Relaxed structures from a DFT study of the reaction O-H* + In(EtCp) → O-In* + EtCpH (first ligand exchange) on hydroxylated bixbyite In2O3(111), with 3.4 bridging OH per nm²

They can include metastable forms and reference structures, such as a clean host or a free molecule. Learned potentials proposed many of the starting structures, and made any amorphous part.

A slab (C7H21In49O78), relaxed in r2SCAN+rVV10 with the first 49 atoms held:
155
Lattice="14.3236 0 0 -7.1618 12.4046 0 0 0 27.5" pbc="T T F"
H 4.276 0.312 6.001
H 11.913 3.546 6
H 5.291 8.563 6
H 0.086 6.326 6.257
H -1.729 9.163 6.256
H 1.632 9.319 6.257
O 4.125 0.157 6.938
O 12.12 3.493 6.937
O 5.232 8.755 6.94
O -0.043 6.332 7.211
O 1.694 9.202 7.21
O -1.659 9.272 7.21
O 3.449 5.996 7.621
O -3.697 6.417 7.621
O 0.241 12.394 7.621
O 8.838 3.029 7.812
O 5.363 3.233 7.812
O 7.277 6.14 7.812
O 10.528 0.131 7.859
O 2.008 3.218 7.858
O 8.942 9.053 7.859
In -1.904 5.331 8.169
In 3.492 8.091 8.17
In -1.595 11.385 8.169
In 3.666 1.933 8.328
In 7.031 1.986 8.265
In 10.812 2.209 8.328
In 9.084 5.096 8.264
In 5.364 5.319 8.264
In 7 8.26 8.328
In -0.003 8.269 8.389
In 1.7 5.216 8.525
In -3.497 8.32 8.525
In 1.79 11.269 8.525
In 0.347 2.245 8.673
In -5.394 10.978 8.673
In 5.04 11.583 8.672
O 1.87 0.644 8.817
O 12.826 1.298 8.816
O 6.782 10.46 8.818
O -0.257 4.351 9.133
O 3.517 10.007 9.134
O -3.268 10.448 9.133
O 5.279 0.783 9.196
O 11.002 4.181 9.196
O 5.197 7.437 9.195
O -1.653 7.294 9.305
O 1.667 7.327 9.305
O -0.021 10.185 9.306
O 7.31 2.237 10.338
O 5.434 4.952 10.343
O 8.721 5.215 10.34
O 10.554 1.848 10.543
O 3.487 2.338 10.545
O 7.433 8.198 10.545
O 1.949 4.89 10.71
O -3.902 8.285 10.7
O 1.951 11.649 10.699
O 0.291 2.022 10.86
O -5.556 11.135 10.859
O 5.26 11.634 10.865
In 6.895 10.182 11.14
In 2.053 0.867 11.166
In 5.415 1.28 11.21
In 12.539 1.341 11.173
In 10.512 4.051 11.212
In 5.549 7.063 11.201
In 0.001 4.14 11.316
In 7.164 4.116 11.346
In -3.568 10.338 11.311
In 3.553 10.337 11.292
In 1.77 6.952 11.42
In 8.765 1.2 11.478
In 3.817 4.202 11.47
In 8.919 6.998 11.45
In -2.048 7.395 11.453
In 0.252 10.5 11.452
O -0.274 6.266 11.816
O 1.883 9.031 11.815
O -1.602 9.522 11.797
O 5.178 9.036 11.944
O -1.928 3.386 11.977
O -3.264 12.384 11.964
O 6.875 0.059 12.153
O 10.834 5.947 12.157
O 3.734 6.444 12.172
O 5.611 3.048 12.414
O 8.89 3.339 12.396
O 6.957 5.994 12.382
O 12.643 0.906 13.329
O 1.654 0.963 13.331
O 7.223 10.422 13.337
O 9.128 0.848 13.495
O 0.303 3.959 13.499
O 3.396 4.049 13.522
O 8.974 7.496 13.488
O -3.867 10.194 13.508
O 3.575 10.637 13.515
O 0.348 10.234 13.83
O 1.483 7.055 13.908
O -1.869 7.622 13.857
In -0.346 6.032 13.99
In 2.081 9.131 13.997
In 5.366 9.515 14.022
In -1.761 9.695 13.977
In -1.682 3.039 14.13
In -3.667 12.339 14.123
In 7.167 12.39 14.222
In 7.317 0.011 14.347
In 3.342 6.019 14.271
In -3.629 6.345 14.346
In 7.419 6.214 14.365
In 10.834 0.173 14.5
In 1.882 2.899 14.481
In 8.994 2.928 14.462
In 5.227 3.118 14.485
In 8.792 9.315 14.501
O -1.989 5.035 14.804
O -1.791 11.627 14.808
O 7.057 2.151 14.94
O 9.03 5.026 14.932
O 3.865 8.128 14.958
O 3.657 1.83 15.09
O 10.91 2.246 15.083
O 6.781 8.205 15.124
O 5.423 5.492 15.156
O 0.017 1.925 15.42
O -5.521 11.376 15.441
O 5.482 11.397 15.4
O 2.109 4.774 15.714
O -4.18 8.106 15.749
O 1.944 11.853 15.721
In 5.298 7.305 16.338
H 5.612 11.151 16.328
H -0.14 1.938 16.371
H -5.462 11.484 16.398
H 2.306 4.727 16.655
H -4.376 7.931 16.674
H 1.899 12.087 16.653
H 3.278 9.79 17.291
H 4.18 11.997 18.003
C 3.683 9.894 18.308
C 5.053 9.293 18.388
C 6.274 9.936 18.404
H 6.421 11.009 18.373
C 5.325 7.859 18.495
C 6.777 7.723 18.649
C 7.326 8.974 18.554
H 8.382 9.206 18.591
C 3.633 11.364 18.707
H 2.603 11.722 18.734
H 7.299 6.788 18.802
H 4.626 7.191 18.99
H 3.009 9.318 18.95
H 4.065 11.517 19.698

A slab (C7H21In49O78), relaxed in r2SCAN+rVV10 with the first 49 atoms held:
155
Lattice="14.3236 0 0 -7.1618 12.4046 0 0 0 27.5" pbc="T T F"
H 4.276 0.312 6.001
H 11.913 3.546 6
H 5.291 8.563 6
H 0.086 6.326 6.257
H -1.729 9.163 6.256
H 1.632 9.319 6.257
O 4.125 0.157 6.938
O 12.12 3.493 6.937
O 5.232 8.755 6.94
O -0.043 6.332 7.211
O 1.694 9.202 7.21
O -1.659 9.272 7.21
O 3.449 5.996 7.621
O -3.697 6.417 7.621
O 0.241 12.394 7.621
O 8.838 3.029 7.812
O 5.363 3.233 7.812
O 7.277 6.14 7.812
O 10.528 0.131 7.859
O 2.008 3.218 7.858
O 8.942 9.053 7.859
In -1.904 5.331 8.169
In 3.492 8.091 8.17
In -1.595 11.385 8.169
In 3.666 1.933 8.328
In 7.031 1.986 8.265
In 10.812 2.209 8.328
In 9.084 5.096 8.264
In 5.364 5.319 8.264
In 7 8.26 8.328
In -0.003 8.269 8.389
In 1.7 5.216 8.525
In -3.497 8.32 8.525
In 1.79 11.269 8.525
In 0.347 2.245 8.673
In -5.394 10.978 8.673
In 5.04 11.583 8.672
O 1.87 0.644 8.817
O 12.826 1.298 8.816
O 6.782 10.46 8.818
O -0.257 4.351 9.133
O 3.517 10.007 9.134
O -3.268 10.448 9.133
O 5.279 0.783 9.196
O 11.002 4.181 9.196
O 5.197 7.437 9.195
O -1.653 7.294 9.305
O 1.667 7.327 9.305
O -0.021 10.185 9.306
O 7.313 2.237 10.338
O 5.437 4.955 10.345
O 8.722 5.217 10.341
O 10.556 1.848 10.544
O 3.489 2.338 10.543
O 7.433 8.199 10.546
O 1.95 4.887 10.71
O -3.906 8.285 10.7
O 1.952 11.645 10.701
O 0.291 2.023 10.86
O -5.557 11.135 10.861
O 5.26 11.633 10.867
In 6.894 10.183 11.141
In 2.054 0.867 11.164
In 5.42 1.28 11.209
In 12.54 1.341 11.174
In 10.512 4.051 11.212
In 5.549 7.064 11.202
In 0.005 4.138 11.317
In -3.568 10.34 11.308
In 3.554 10.333 11.297
In 7.167 4.118 11.35
In 1.774 6.952 11.409
In -2.053 7.399 11.447
In 8.766 1.198 11.479
In 3.821 4.198 11.468
In 8.915 6.999 11.458
In 0.255 10.498 11.455
O -0.268 6.275 11.806
O 1.883 9.023 11.828
O -1.601 9.524 11.795
O 5.182 9.036 11.948
O -1.925 3.392 11.978
O -3.262 12.385 11.958
O 6.877 0.056 12.156
O 10.832 5.948 12.16
O 3.726 6.442 12.166
O 5.617 3.047 12.414
O 8.892 3.338 12.395
O 6.959 6 12.387
O 12.649 0.912 13.329
O 1.654 0.966 13.327
O 7.222 10.423 13.348
O 9.128 0.847 13.495
O 0.303 3.967 13.51
O 3.408 4.041 13.518
O 8.968 7.502 13.499
O -3.867 10.199 13.502
O 3.573 10.636 13.517
O -1.881 7.624 13.843
O 0.351 10.232 13.837
In -0.369 6.047 13.962
O 1.468 7.053 13.974
In 2.086 9.129 14.014
In 5.368 9.515 14.03
In -1.762 9.696 13.974
In -1.681 3.043 14.131
In -3.66 12.341 14.113
In -7.153 12.397 14.226
In 3.341 6.01 14.261
In -3.637 6.341 14.348
In 7.319 0.011 14.351
In 7.409 6.224 14.379
In 10.835 0.174 14.498
In 1.893 2.897 14.484
In 8.993 2.929 14.461
In 5.23 3.119 14.49
In 8.797 9.325 14.5
O -1.987 5.041 14.817
O -1.789 11.623 14.81
O 7.059 2.151 14.942
O 9.025 5.027 14.928
O 3.884 8.114 14.909
O 3.666 1.82 15.075
O 10.912 2.251 15.079
O 5.43 5.499 15.146
O 6.784 8.209 15.182
O 0.025 1.933 15.425
O -5.514 11.385 15.443
O 5.473 11.414 15.395
O -4.171 8.108 15.733
O 1.942 11.872 15.731
O 2.294 4.697 15.76
In 5.248 7.299 16.348
H 5.488 11.17 16.331
H -0.123 1.927 16.378
H 1.636 5.055 16.363
H -5.434 11.521 16.394
H 1.165 7.375 16.727
H -4.181 8.044 16.692
H 1.894 12.1 16.665
C 1.037 7.149 17.791
H 0.351 6.302 17.883
H 2.812 5.939 18.007
H 2.154 9.754 17.988
C 3.12 9.307 18.172
H 4.435 11.114 18.189
H 0.551 8.008 18.255
C 3.368 7.967 18.349
C 4.353 10.035 18.254
C 2.381 6.846 18.446
C 4.821 7.804 18.477
C 5.385 9.155 18.464
H 6.432 9.39 18.599
H 5.253 7.004 19.073
H 2.219 6.606 19.505

A slab (C7H21In49O78), relaxed in r2SCAN+rVV10 with the first 49 atoms held:
155
Lattice="14.3236 0 0 -7.1618 12.4046 0 0 0 27.5" pbc="T T F"
H 4.276 0.312 6.001
H 11.913 3.546 6
H 5.291 8.563 6
H 0.086 6.326 6.257
H -1.729 9.163 6.256
H 1.632 9.319 6.257
O 4.125 0.157 6.938
O 12.12 3.493 6.937
O 5.232 8.755 6.94
O -0.043 6.332 7.211
O 1.694 9.202 7.21
O -1.659 9.272 7.21
O 3.449 5.996 7.621
O -3.697 6.417 7.621
O 0.241 12.394 7.621
O 8.838 3.029 7.812
O 5.363 3.233 7.812
O 7.277 6.14 7.812
O 10.528 0.131 7.859
O 2.008 3.218 7.858
O 8.942 9.053 7.859
In -1.904 5.331 8.169
In 3.492 8.091 8.17
In -1.595 11.385 8.169
In 3.666 1.933 8.328
In 7.031 1.986 8.265
In 10.812 2.209 8.328
In 9.084 5.096 8.264
In 5.364 5.319 8.264
In 7 8.26 8.328
In -0.003 8.269 8.389
In 1.7 5.216 8.525
In -3.497 8.32 8.525
In 1.79 11.269 8.525
In 0.347 2.245 8.673
In -5.394 10.978 8.673
In 5.04 11.583 8.672
O 1.87 0.644 8.817
O 12.826 1.298 8.816
O 6.782 10.46 8.818
O -0.257 4.351 9.133
O 3.517 10.007 9.134
O -3.268 10.448 9.133
O 5.279 0.783 9.196
O 11.002 4.181 9.196
O 5.197 7.437 9.195
O -1.653 7.294 9.305
O 1.667 7.327 9.305
O -0.021 10.185 9.306
O 7.31 2.237 10.338
O 5.436 4.952 10.342
O 8.722 5.217 10.34
O 10.555 1.848 10.542
O 3.487 2.336 10.543
O 7.433 8.199 10.546
O 1.948 4.889 10.708
O -3.901 8.286 10.701
O 1.952 11.648 10.699
O 0.291 2.021 10.86
O -5.556 11.134 10.861
O 5.261 11.633 10.867
In 6.895 10.182 11.143
In 2.053 0.866 11.167
In 5.416 1.28 11.21
In 12.54 1.34 11.174
In 10.512 4.052 11.213
In 5.549 7.064 11.201
In 0.001 4.14 11.317
In 7.165 4.117 11.346
In -3.567 10.339 11.312
In 3.554 10.337 11.295
In 1.768 6.95 11.418
In 8.766 1.2 11.475
In 3.817 4.201 11.464
In 8.919 6.999 11.451
In -2.048 7.395 11.452
In 0.253 10.501 11.452
O -0.275 6.266 11.815
O 1.882 9.03 11.814
O -1.6 9.522 11.799
O 5.179 9.037 11.948
O -1.928 3.386 11.977
O -3.263 12.384 11.963
O 6.876 0.057 12.153
O 10.834 5.949 12.159
O 3.733 6.441 12.164
O 5.611 3.049 12.412
O 8.89 3.341 12.394
O 6.958 5.997 12.381
O 12.645 0.905 13.331
O 1.654 0.96 13.332
O 7.222 10.417 13.346
O 9.13 0.848 13.49
O 0.302 3.959 13.5
O 3.39 4.045 13.512
O 8.972 7.498 13.49
O -3.864 10.195 13.509
O 3.572 10.635 13.523
O 0.355 10.236 13.84
O 1.481 7.05 13.907
O -1.867 7.623 13.86
In -0.349 6.033 13.99
In 2.083 9.122 13.994
In 5.366 9.51 14.029
In -1.757 9.697 13.979
In -1.681 3.04 14.13
In -3.664 12.342 14.123
In 7.167 12.388 14.228
In 7.319 0.016 14.347
In 3.341 6.012 14.26
In -3.629 6.346 14.347
In 7.421 6.212 14.365
In 10.834 0.176 14.499
In 1.882 2.897 14.48
In 8.995 2.929 14.46
In 5.228 3.124 14.484
In 8.798 9.317 14.503
O -1.989 5.035 14.806
O -1.788 11.629 14.807
O 7.058 2.154 14.937
O 9.033 5.026 14.933
O 3.874 8.112 14.932
O 3.659 1.833 15.089
O 10.911 2.249 15.08
O 5.427 5.469 15.14
O 6.782 8.196 15.15
O 0.018 1.926 15.421
O -5.518 11.377 15.444
O 5.477 11.398 15.403
O 2.118 4.775 15.716
O -4.175 8.107 15.748
O 1.934 11.895 15.74
In 5.291 7.279 16.335
H 5.587 11.158 16.335
H -0.137 1.941 16.372
H -5.457 11.49 16.4
H 2.326 4.725 16.653
H -4.351 7.943 16.679
H 1.876 12.178 16.658
H 3.271 10.173 17.079
H 2.376 7.838 17.306
H 1.233 9.057 17.852
C 2.202 8.605 18.068
C 3.296 9.664 18.051
C 4.68 9.153 18.324
H 5.883 10.985 18.418
C 5.065 7.753 18.495
C 5.835 9.902 18.459
C 6.941 9.043 18.746
C 6.496 7.746 18.801
H 3.059 10.44 18.788
H 4.379 7.009 18.887
H 7.961 9.368 18.899
H 7.074 6.863 19.035
H 2.133 8.109 19.038

A slab (C7H21In49O78), relaxed in r2SCAN+rVV10 with the first 49 atoms held:
155
Lattice="14.3236 0 0 -7.1618 12.4046 0 0 0 27.5" pbc="T T F"
H 4.276 0.312 6.001
H 11.913 3.546 6
H 5.291 8.563 6
H 0.086 6.326 6.257
H -1.729 9.163 6.256
H 1.632 9.319 6.257
O 4.125 0.157 6.938
O 12.12 3.493 6.937
O 5.232 8.755 6.94
O -0.043 6.332 7.211
O 1.694 9.202 7.21
O -1.659 9.272 7.21
O 3.449 5.996 7.622
O -3.696 6.416 7.621
O 0.241 12.394 7.621
O 8.838 3.029 7.812
O 5.363 3.233 7.812
O 7.277 6.14 7.812
O 10.528 0.13 7.859
O 2.008 3.218 7.858
O 8.942 9.052 7.859
In -1.904 5.331 8.169
In 3.492 8.091 8.17
In -1.595 11.385 8.169
In 3.666 1.933 8.328
In 7.031 1.986 8.265
In 10.812 2.209 8.328
In 9.084 5.096 8.264
In 5.364 5.319 8.264
In 7 8.26 8.328
In -0.003 8.269 8.389
In 1.7 5.216 8.525
In -3.497 8.32 8.525
In 1.79 11.269 8.525
In 0.347 2.245 8.673
In -5.394 10.978 8.673
In 5.04 11.583 8.672
O 1.87 0.644 8.817
O 12.826 1.298 8.816
O 6.782 10.46 8.818
O -0.257 4.351 9.133
O 3.517 10.007 9.134
O -3.268 10.448 9.133
O 5.279 0.783 9.196
O 11.002 4.181 9.196
O 5.198 7.437 9.195
O -1.653 7.294 9.305
O 1.667 7.327 9.305
O -0.021 10.185 9.306
O 7.319 2.257 10.322
O 5.458 4.94 10.323
O 8.724 5.212 10.33
O 10.553 1.844 10.524
O 3.477 2.345 10.522
O 7.448 8.218 10.525
O 1.935 4.878 10.688
O -3.904 8.281 10.69
O 1.963 11.64 10.697
O 0.29 2.022 10.848
O -5.56 11.136 10.849
O 5.254 11.647 10.852
In 2.053 0.871 11.163
In 5.402 1.296 11.195
In 12.538 1.346 11.161
In 10.506 4.054 11.205
In 5.565 7.072 11.203
In 6.884 10.187 11.166
In -0.001 4.14 11.316
In -3.577 10.33 11.317
In 3.566 10.328 11.331
In 7.164 4.137 11.366
In 3.819 4.221 11.45
In 8.762 1.201 11.453
In 1.788 6.921 11.46
In 8.904 6.99 11.459
In -2.055 7.396 11.457
In 0.274 10.486 11.461
O -0.298 6.249 11.781
O 1.893 9.016 11.811
O -1.601 9.529 11.782
O -1.934 3.383 11.949
O 5.193 9.043 11.942
O -3.272 12.384 11.939
O 6.873 0.071 12.093
O 10.846 5.933 12.133
O 3.771 6.406 12.11
O 5.609 3.038 12.379
O 8.894 3.323 12.375
O 6.998 6.035 12.375
O 12.645 0.942 13.308
O 1.64 0.978 13.309
O 7.179 10.484 13.316
O 3.329 4.054 13.448
O 9.126 0.834 13.471
O 0.263 3.941 13.5
O 9.027 7.488 13.458
O -3.872 10.192 13.5
O 3.599 10.651 13.533
O 1.506 6.934 13.791
O -1.858 7.629 13.825
O 0.376 10.278 13.779
In -0.351 6.031 13.964
In 2.101 9.03 14.008
In -1.745 9.699 13.967
In -1.693 3.053 14.109
In 5.375 9.397 14.105
In -3.694 12.344 14.098
In 7.157 12.403 14.216
In 7.271 0.065 14.254
In 3.53 6.023 14.315
In 10.652 6.352 14.323
In 10.852 0.18 14.435
In 8.969 2.969 14.445
In 5.226 3.159 14.449
In 7.287 6.29 14.449
In 1.896 2.927 14.465
In 8.757 9.295 14.467
O 3.855 8.077 14.719
O -1.801 11.653 14.742
O -2.018 5.048 14.772
O 7.06 2.134 14.905
O 8.965 5.053 14.895
O 5.494 5.213 14.888
O 3.675 1.831 15.042
O 10.887 2.256 15.05
O 6.932 8.3 15.053
O 0.024 1.938 15.408
O -5.499 11.41 15.405
O 5.459 11.483 15.415
O 2.256 4.739 15.698
O -4.136 8.112 15.721
O 1.855 12.067 15.886
H -0.11 1.934 16.361
H 5.525 11.375 16.369
H -5.413 11.526 16.357
H 8.935 0.348 16.562
H 0.428 6.56 16.562
H -4.334 7.929 16.644
H -2.256 9.592 16.616
H 2.356 4.747 16.653
In 1.262 9.897 16.659
H -2.035 7.071 16.942
H -0.498 5.168 17.154
C -1.423 9.634 17.307
C -0.144 6.168 17.412
H -1.027 11.82 17.475
C -1.308 7.092 17.759
C -0.791 10.81 17.778
C -0.9 8.513 17.997
H 0.566 6.087 18.24
H -1.825 6.697 18.642
C 0.153 10.411 18.77
C 0.071 8.987 18.896
H 0.732 11.073 19.399
H 0.662 8.389 19.575

A slab (H11In49O78), relaxed in r2SCAN+rVV10 with the first 49 atoms held:
138
Lattice="14.3236 0 0 -7.1618 12.4046 0 0 0 27.5" pbc="T T F"
H 4.276 0.312 6.001
H 11.913 3.546 6
H 5.291 8.563 6
H 0.086 6.326 6.257
H -1.729 9.163 6.256
H 1.632 9.319 6.257
O 4.125 0.157 6.938
O 12.12 3.493 6.937
O 5.232 8.755 6.94
O -0.043 6.332 7.211
O 1.694 9.202 7.21
O -1.659 9.272 7.21
O 3.449 5.996 7.622
O -3.696 6.416 7.621
O 0.241 12.394 7.621
O 8.838 3.029 7.812
O 5.363 3.233 7.812
O 7.277 6.14 7.812
O 10.528 0.13 7.859
O 2.008 3.218 7.858
O 8.942 9.052 7.859
In -1.904 5.331 8.169
In 3.492 8.091 8.17
In -1.595 11.385 8.169
In 3.666 1.933 8.328
In 7.031 1.986 8.265
In 10.812 2.209 8.328
In 9.084 5.096 8.264
In 5.364 5.319 8.264
In 7 8.26 8.328
In -0.003 8.269 8.389
In 1.7 5.216 8.525
In -3.497 8.32 8.525
In 1.79 11.269 8.525
In 0.347 2.245 8.673
In -5.394 10.978 8.673
In 5.04 11.583 8.672
O 1.87 0.644 8.817
O 12.826 1.298 8.816
O 6.782 10.46 8.818
O -0.257 4.351 9.133
O 3.517 10.007 9.134
O -3.268 10.448 9.133
O 5.279 0.783 9.196
O 11.002 4.181 9.196
O 5.198 7.437 9.195
O -1.653 7.294 9.305
O 1.667 7.327 9.305
O -0.021 10.185 9.306
O 7.327 2.241 10.323
O 5.459 4.949 10.327
O 8.715 5.22 10.333
O 10.562 1.846 10.529
O 3.484 2.335 10.515
O 7.442 8.207 10.537
O 1.936 4.886 10.686
O -3.914 8.282 10.69
O 1.962 11.645 10.688
O 5.264 11.647 10.849
O 0.295 2.023 10.851
O -5.562 11.143 10.851
In 2.058 0.879 11.187
In 5.423 1.267 11.201
In 12.543 1.345 11.173
In 10.515 4.049 11.21
In 5.559 7.07 11.21
In 6.888 10.185 11.174
In 0.01 4.136 11.324
In -3.585 10.335 11.315
In 3.575 10.338 11.313
In 7.173 4.131 11.361
In 3.819 4.211 11.424
In 1.768 6.936 11.445
In 8.769 1.197 11.463
In 8.9 6.987 11.47
In -2.067 7.397 11.452
In 0.267 10.487 11.454
O -0.303 6.252 11.767
O 1.89 9.03 11.776
O -1.608 9.533 11.773
O 5.193 9.038 11.946
O -1.92 3.389 11.96
O -3.262 12.384 11.953
O 6.884 0.044 12.133
O 10.835 5.933 12.134
O 3.745 6.426 12.122
O 5.63 3.025 12.354
O 8.899 3.33 12.377
O 6.948 6.006 12.42
O 12.663 0.943 13.317
O 1.668 0.998 13.333
O 7.182 10.483 13.322
O 3.371 4.032 13.414
O 9.145 0.84 13.463
O 0.288 3.974 13.522
O 9.002 7.476 13.47
O -3.89 10.198 13.492
O 3.614 10.664 13.491
O 1.454 6.994 13.807
O -1.887 7.629 13.801
O 0.365 10.202 13.807
In -0.383 6.045 13.944
In 2.11 9.098 13.958
In -1.775 9.693 13.952
In -1.673 3.052 14.125
In 5.36 9.409 14.11
In -3.68 12.347 14.119
In 0.017 0.012 14.218
In 3.414 6.04 14.279
In 10.637 6.342 14.332
In 0.18 12.396 14.327
In 8.977 2.943 14.449
In 5.251 3.109 14.4
In 10.85 0.175 14.466
In 1.935 3.008 14.548
In 7.275 6.276 14.479
In 8.743 9.294 14.468
O -2.024 5.054 14.774
O 3.783 8.123 14.75
O -1.785 11.616 14.769
O 7.069 2.104 14.885
O 8.947 5.039 14.902
O 10.904 2.264 15.044
O 3.698 1.833 15.075
O 5.442 5.18 15.066
O 6.9 8.287 15.052
O 0.045 1.962 15.416
O -5.498 11.401 15.414
O 5.474 11.466 15.405
O -4.131 8.117 15.702
O 1.942 11.886 15.694
O 2.526 4.74 15.804
H -0.106 1.972 16.368
H 5.53 11.348 16.36
H -5.423 11.52 16.366
H -4.249 7.977 16.646
H 1.876 12.053 16.638
In 4.211 4.681 17.089
